Compound & Symmetry & Case & Functional & Remark & Mean density of states in a window of roughly ±0.4 eV centred on EF [states/eV per atom] \\
\hline
Hf3C2N & #139 & tungsten replacing hafnium (W_{Hf}) (next to 2 C and 4 N), 1 in 15 & DFT (PBEsol) & - & 0.198 \\
InPbTe2 & R-3m & - & DFT (PBE) & doubtful & 0.450 \\